1. La5Cu5O13 in P4/m: hybrid DFT (HSE06) calculated least direct gap 1.02 eV
2. aluminum orthoarsenate in I-4, No. 82: DFT (r2SCAN) bulk over shear modulus 1.20, longitudinal sound speed 4.15 km/s, transverse sound speed 2.61 km/s, mean sound speed 2.87 km/s, Debye temperature 337 K, minimum lattice thermal conductivity 0.81 W/(m K)